Simulation summary

Q: What does HSE give for polar orthorhombic (Pca21) Hf0.75Zr0.25O2 with uncompensated vacancies on 3.12% of the O sites (stress-free, one quasi-random Hf24Zr8O62 cell, single domain, axis 1 the long one and 3 along the polarization as counted from fluorite) (remark: not checked against measurements)?
A: The elastic stiffness C44 is 96 GPa, the elastic stiffness C55 is 88 GPa and the elastic stiffness C66 is 131 GPa.